| Formula | Space group | System | Method | Remark | Result |
|---|---|---|---|---|---|
| bilayer of H-MoSTe (Te-Mo-S from the bottom) on H-MoSTe (S-Mo-Te from the bottom) in AbA BaB stacking | - | registry given bottom first, anions in caps | rev-vdW-DF2 | not checked against measurements | valence band edge referenced to the upper vacuum level -6.100 eV; conduction band minimum relative to the top vacuum level -5.212 eV |
| amorphous InGaZnO4 generated with a cooling rate of 270 K/ps | - | O atom (neighbours Ga at 1.87 Å (which has 4 O), Ga at 2.02 Å (5 O), In at 2.27 Å (6 O); 5.47 Å from the defect) at an O vacancy holding one H (charge 0; as H on metal; the missing O was bonded to 2 In, 1 Ga and 1 Zn; nearest metals Ga at 1.8 Å, Zn at 2.0 Å, In at 2.3 Å, In at 3.6 Å and In at 3.7 Å) | HSE06 on r2SCAN geometries | a learned potential made the glass; this form is never the stable one in HSE06 | s-like net spin within the atom's PAW radius 0.009 electrons; n_p↑ − n_p↓ within the atomic PAW sphere 0.048 electrons |
| aniline adsorbed on bare tetragonal SrTiO3(001), TiO2-ended | - | coverage 0.83 per nm², intact | r2SCAN+rVV10 | the real surface's reconstruction is left out | adsorption energy, defined as E(adsorbate/surface) − E(surface) − E(free adsorbate) -1.52 eV |
| initially unpassivated silicon (111), 2×2 adatom model with rest atoms, after adsorbing 2.6 iodine atoms per nm² | - | reaction HI(g) → I(surface) + 1/2 H2(g), lateral cell area of 1.53 nm² | RPBE//r2SCAN+rVV10 | r2SCAN+rVV10 missed its lab check on metals; a rebuilt layer, which a real surface needn't reach | average reaction energy from zero to this coverage -1.54 eV |
| Zn2SnO4 (P4122) doped to 3.1×10²¹ cm⁻³ with Ge on the Sn sublattice (25% of sites) | - | periodically repeated neutral dopants, lattice constants fixed at the undoped r2SCAN values, no SOC | TASK on r2SCAN geometries | the same calculation in HSE06 missed its lab check; other states lie between the host-like edges | computed E_g(doped) − E_g(undoped), taken between host-like band edges -0.032 eV |
| SiO2 on 4H-SiC(1-100) | - | Si atom (bonded to 2 O at 1.55 Å and 1 C at 1.78 Å; 2.4 Å from the defect's centre; 1.2 Å into the amorphous SiO2 from the interface) at interstitial C (charge +2; 0.9 Å into the 4H-SiC from the interface) in a stack | HSE06 | one small model of the interface; includes a wider rearrangement of the stack; atoms move off their sites | IAO partial charge on Si in the ground state 1.67 e |
| *CoH(PF3)4 → *CoH(PF3)3 + *PF3 on CoSi(100) (Co/Si-terminated, Si precoverage 14.1 nm⁻²) | - | simulation cell of 1.56 nm² in the surface plane | optB88-vdW//rev-vdW-DF2 | the same calculation in rev-vdW-DF2 missed its lab check on clean surfaces' barriers | barrier height from the adsorbed reactant to the transition state 1.22 eV; TS energy vs. gas-phase reactant 0.36 eV |
| Cu | Fm-3m | F randomly substituted for Cu, concentration of 5.8 per 100 host sites | r2SCAN on PBEsol geometries | many defects may have changed form on relaxing | Fermi-level DOS per atom 0.27 states/(eV atom) |
| near-interface oxygen interstitial in Al2O3/4H-SiC(0001) | - | 4.6 Å into the amorphous Al2O3 from interface 2, the C face, (000-1), of 4H-SiC against Al2O3, bonded to 3 Al at charge -2, Fermi level at the VBM of 4H-SiC, against O2 molecules | r2SCAN | one site in one model; not checked against measurements | formation energy, charge state -2 -0.89 eV |
| antipolar Pbca phase of HfO2 with Y and P substituted on 3.12% and 3.12% of the cation sites, respectively | - | zero external stress, random alloy modelled by one Hf30YPO64 SQS | PBEsol | not checked against measurements | E − E_Pca2_1 -1.1 meV per formula unit |
| amorphous As2Se3 | - | reaction Se-Se + HF → Se-F + H-Se of one molecule with one Se-Se bond, at one 2.35 Å bond picked for a low transition state, for a low product and as typical, with the attacked Se bonded to 1 Se and 1 As, and the leaving Se to 1 Se and 1 As at an angle of 101° to the bond | PBE0-D3(BJ) on r2SCAN+rVV10 geometries | barely checked against measurements; a learned potential made the glass; other bonds change too; probably about 0.2 eV too low, to judge by coupled cluster on molecules; the highest of 2 saddles; the attacked bond doesn't fully break | TS energy (relative to the isolated molecule and bare glass) 1.98 eV; transition-state energy above the molecule's lowest state beside the bond 2.20 eV |
| Y2O3 in the amorphous state | - | one He atom, at one cell's bottleneck, in a ring of 4 Y and 4 O atoms, centred 2.01 Å from the nearest atom of the undisturbed glass, closest contact He to O 2.20 Å | transition-state theory on r2SCAN+rVV10 | not checked against measurements; a learned potential made the glass; uncertain by an order of magnitude or more; a real film may be far more permeable | common logarithm of that cell's permeation coefficient in mol/(m s Pa) for a dilute gas at 25 °C -25.0; common logarithm of that cell's permeation coefficient in mol/(m s Pa) for a dilute gas at 200 °C -20.6; common logarithm of that cell's permeation coefficient in mol/(m s Pa) for a dilute gas at 400 °C -18.4 |
| La2Si2O7 in the amorphous state | - | reaction Si-O + H2 → Si-H + H-O of one molecule with one Si-O bond, average of 3 typical bonds | r2SCAN on r2SCAN+rVV10 geometries | barely checked against measurements; a learned potential made the glass; probably about 0.2 eV too low, to judge by coupled cluster on molecules; the search is unsure in glasses with a metal; at some sites the attacked bond doesn't fully break; includes the molecule's move from another atom, where it may react more easily | transition-state energy above the molecule's lowest state beside the bond 2.06 eV |
| W(C6H6)(ads) → W(ads) + C6H6(ads) on W(110) | - | - | harmonic transition-state theory on rev-vdW-DF2 | this method missed its lab check on barriers; an adsorbate's ring lies on the surface, and has nearly left its metal | log10(k_f/s⁻¹) at 200 °C 8.0; log10(k_f/s⁻¹) at 300 °C 8.9; log10(k_f/s⁻¹) at 400 °C 9.5 |
| bare α-Al2O3(0001) | - | surface Al atom (bonded to 3 O, and to N of the adsorbate; 0.6 Å above the adsorbate-free surface's top heavy atom) beside the adsorbed product of the step NH3 → NH2* + H* (NH3 dissociates at a bond to H), coverage 0.73 per nm² | r2SCAN on r2SCAN+rVV10 geometries | the product may have lower forms | ground-state QTAIM charge of Al 2.47 e; Bader charge of Al with the core hole (hole charge included) 2.94 e |
| reaction (MeCp)* → cyclo[C(CH2)CHCHCHCH]* + H* on Si-terminated HfSi(210) (axes b < c < a) | - | - | harmonic transition-state theory on rev-vdW-DF2 | this method missed its lab check on barriers | log10(k_f/s⁻¹) at 200 °C 2.9; log10(k_f/s⁻¹) at 300 °C 4.5; log10(k_f/s⁻¹) at 400 °C 5.7; log10 of the backward rate constant in site⁻¹ s⁻¹ at 300 °C and unit coverages 6.8 |